Computed values

Pb$_2$BiNbO$_6$ (C2/m) was studied in HSE06 hybrid DFT, where its formation energy equals -1.7 eV per atom.

Mn$_5$PtCo$_6$ (Cmmm) was studied in r2SCAN meta-GGA, where its formation energy equals -0.2 eV per atom.

Within r2SCAN meta-GGA, MoNi$_3$ (R-3m) is found to have a formation energy of 0.2 eV per atom.

NiAgCu$_6$ (Pmm2) was studied in r2SCAN meta-GGA, where its formation energy equals 0.1 eV per atom.

Within PET-OMat-S (machine-learned potential), PbSnCdTe3 (Imm2) is found to have a formation energy of -0.3 eV per atom.

NaBCl4 (Cmcm) was studied in r2SCAN meta-GGA, where its formation energy equals -1.4 eV per atom.

Within DFT-LDA, CsScHgF$_6$ (P312) is found to have a formation energy of -3.3 eV per atom.

Within MACE-MPA-0 (machine-learned potential), Ta$_2$CrZn (P4/mmm) is found to have a formation energy of 0.0 eV per atom.

VW (Cmmm) was studied in HSE06 hybrid DFT, where its formation energy equals -0.1 eV per atom.

Within r2SCAN meta-GGA, Sc$_5$Pt$_4$Mg (P4/mmm) is found to have a formation energy of -1.1 eV per atom.

ScPt$_7$ (Fm-3m) was studied in DFT-LDA, where its formation energy equals -0.5 eV per atom.

NaAu$_3$ZrTe$_4$ (Ima2) was studied in SevenNet-l3i5 (machine-learned potential), where its formation energy equals -0.5 eV per atom.

Within DFT (PBEsol), PtAu4Ag4 (I4/mmm) is found to have a formation energy of 0.0 eV per atom.

Mo$_2$NbSnS$_8$ (Amm2) was studied in rVV10, where its formation energy equals -0.7 eV per atom.

Sr2LiAuIn4 (Amm2) was studied in r2SCAN meta-GGA, where its formation energy equals -0.5 eV per atom.

Within MS1, Hf2InGe (P4/mmm) is found to have a formation energy of -0.4 eV per atom.

La$_2$PdAgO$_6$ (R-3) was studied in r2SCAN meta-GGA, where its formation energy equals -2.1 eV per atom.

NaCu2LaAs2 (P-3m1) was studied in r2SCAN meta-GGA, where its formation energy equals -0.8 eV per atom.

Within AM05, BaCdAu$_2$As$_2$ (P-3m1) is found to have a formation energy of -0.5 eV per atom.

CsBiCl$_6$ (R-3m) was studied in r2SCAN meta-GGA, where its formation energy equals -1.1 eV per atom.

Pd$_2$AlSn (P2$_1$/c) was studied in HSE06 hybrid DFT, where its formation energy equals -0.8 eV per atom.

Ag$_3$AlS$_4$ (I-42m) was studied in DFT (PBEsol), where its formation energy equals -0.3 eV per atom.

Within AM05, CaAgAuGeS4 (C2) (remark: doubtful: it includes the strain energy of another functional's geometry) is found to have a formation energy of -0.6 eV per atom.

Zr$_2$SiC (P6$_3$/mmc) was studied in vdW-DF3-opt1, where its formation energy equals -0.9 eV per atom.